HfSSe (P3m1), two-dimensional crystal, 1-layer slab by MS2 → theoretical lowest direct bandgap 1.789 eV
macedonite (lead titanate), neutral antisite Pb on the Ti sublattice (Pb$_{\mathrm{Ti}}$), 30-atom host supercell by r2SCAN → theoretical largest eigenvalue gap in the neighborhood of the Fermi level 2.143 eV, theoretical gap between the highest occupied and lowest unoccupied levels 2.143 eV
Al$_3$YO$_6$ (R3) by LDA → theoretical bandgap energy 5.20 eV
PdNbSi(001) surface (Pnma), 14.8 Å thick layer by PBEsol → workfunction 4.30 eV
Cd$_2$MgS$_3$ (P6$_3$mc), In substituting for Cd (In$_{\mathrm{Cd}}$) (site 2 of 2), substituted fraction x = 1/12 by r2SCAN → substitutional energy 1.19 eV
tantalum nitride (TaN), thin film exposing the (11-20) face, thickness ~7 Å, Nb replacing the outermost Ta atoms by LDA → workfunction 4.28 eV
D023 zirconium trialuminide(100) surface, 4.0 Å thick layer by PBE → workfunction 3.92 eV; vs experiment: ZrAl3 (phase not stated): work function 3.31 eV (1400 K, approximate)
NiPt (R-3m), (10-10) surface, 4.6 Å film by PBEsol → workfunction 5.36 eV